Formula, Method, Result
Σ3(112) grain boundary in Cu with C in hole 1 and C in hole 3 and its roomy atom taken out and its tight atom taken out, "r2SCAN (relaxing)", energy of segregation per defect -0.483 eV; grain boundary energy (GBE) 1.08 J m⁻²; excess volume 1.43 angstrom; resistance-area product 1.341 fΩ m²
a Σ9(221) grain boundary in Cu with S for its tight atom, PET-MAD (a learned potential), energy of segregation per defect -0.242 eV; grain boundary energy (GBE) 0.673 J m⁻²; excess volume 1.03 angstrom
(101̄5) grain boundary in Ru with S at interstitial sites 1 and 2, PET-MAD (a learned potential), energy of segregation per defect -1.13 eV; grain boundary energy (GBE) 0.58 J m⁻²; excess volume 0.787 angstrom